Simulation summary

| formula | space group | system | functional | remark | result |
|---|---|---|---|---|---|
| monoclinic BaSr<sub>3</sub>Zr<sub>4</sub>O<sub>12</sub> | Pm | neutral O monovacancy (site 3 of 8), 40-atom cell, from the pure elements | GAM | doubtful: it includes the strain energy of another functional's geometry | E<sub>form</sub> 6.1 eV |
| tetragonal ZrAgSi<sub>2</sub> | P4/nmm | - | SOGGA | - | near-Fermi-level density of states (DOS, window half-width ≈ 0.4 eV) 0.414 states/eV per atom |
| monoclinic LiBaGaP<sub>2</sub> (100) surface | C2/m | 5.4 Å film | HSE12 | - | ionization energy 4.1 eV |
| tetragonal LaY<sub>3</sub>Ga<sub>4</sub> | P4/mmm | Pb on the Ga site, 1 in 16 | MS-PBEl | - | near-Fermi-level density of states (DOS, window half-width ≈ 0.4 eV) 0.519 states/eV per atom |
| tetragonal Y<sub>3</sub>ZnAl<sub>2</sub> | P4/mmm | neutral interstitial O atom, 24-atom cell | r²SCAN | - | max. displacement of host atoms 0.062 Å |
| InGaAl₁₀Sb₂As₁₀ | Fmm2, #42 | - | MACE-MPA-0 (machine-learned potential) | - | bulk modulus K 71 GPa |
| Cu2ZnSnSe4 | I-42m | Rh substituting for Sn, 1 in 4 | r²SCAN | - | theoretical energy gap between occupied and unoccupied states 0.000 eV |
| monoclinic Bi<sub>3</sub>Sb<sub>2</sub>Se | C2/m | - | r²SCAN | - | bulk modulus K 57 GPa |
| trigonal Ru<sub>7</sub>Ir<sub>5</sub> | P3m1 | - | AM05 | - | near-Fermi-level density of states (DOS, window half-width ≈ 0.4 eV) 0.839 states/eV per atom |
| SnAsTe<sub>3</sub> | - | Pb on the As site in a sheet, 1 in 7 | r²SCAN | doubtful: the cells may differ in a second way, such as a distortion that only some of them made, so their differences needn't come from the stated change | substitution energy -0.9 eV |
| monoclinic SrCa<sub>3</sub>Au<sub>2</sub>Zn<sub>6</sub> | Pm | - | PBEsol | - | ΔE<sub>f</sub> -0.4 eV per atom |
| monoclinic ordered Mg<sub>0.125</sub>Zn<sub>0.875</sub>O | C2 | neutral O monovacancy (site 1 of 4), 32-atom cell | PBEsol | - | theoretical widest DOS gap near the Fermi level E<sub>F</sub> 1.709 eV; theoretical energy gap between occupied and unoccupied states 1.709 eV |
| orthorhombic ordered TiGe<sub>0.5</sub>Si<sub>1.5</sub> (110) surface | Pmm2 | 9.0 Å film | optPBE-vdW | doubtful | near-Fermi-level density of states (DOS, window half-width ≈ 0.2 eV) 0.659 states/eV per atom |
| Ba8Mg4AsO11 | C2 | - | PBEsol | doubtful | maximum spin magnetic moment on a single atom 0.195 μB |
| orthorhombic ordered AlAs<sub>0.2</sub>Sb<sub>0.8</sub> (100) surface | Imm2 | 8.6 Å film | MACE-MPA-0 (machine-learned potential) | - | surface energy 0.5 J/m2 |
| trigonal MnFe<sub>4</sub>Co (11-20) surface | P3m1 | 3.6 Å film | r²SCAN | doubtful: a missing or small moment may come from starting with too little spin, or none | vacuum work function 4.5 eV |
| CdI2 | P-3m1 | sheet, 3 layers | rVV10 | - | cleavage energy 0.3 J/m2 |
| monoclinic ScGaAlInN<sub>4</sub> | Pm | - | LDA | doubtful: it includes the strain energy of another functional's geometry | ΔE<sub>f</sub> -1.1 eV per atom |
| orthorhombic KLi<sub>2</sub>Sb | Pmmn | - | HSE06 | - | ΔE<sub>f</sub> -0.7 eV per atom |
| monoclinic La<sub>3</sub>InSn<sub>3</sub> (001) surface | C2/m | 14.7 Å film | r2SCAN+D3(BJ) | - | theoretical VBM–CBM gap 0.0 eV |
| orthorhombic InCrO<sub>3</sub> (100) surface | Pnma | 10.7 Å film | HSE06 | not the ground state | conduction band minimum below the vacuum level 4.1 eV |
| Ca2Pd6Sn | P-3m1 | (0001) surface, 17.9 Å film | HSE06 | - | theoretical VBM–CBM gap 0.0 eV |
| trigonal WTiSiC<sub>3</sub> | P3m1 | Ge on the C site (next to 1 Ti and 3 W), 1 in 12 | PET-OMAD-S (machine-learned potential) | - | substitution energy 1.6 eV |
| tetragonal V<sub>4</sub>CrCo (110) surface | P4/mmm | 8.2 Å film | r²SCAN | - | mean nearest-neighbour distance 2.412 Å; geometric slab thickness excluding atomic radii 6.090 Å; minimum interatomic distance 2.294 Å |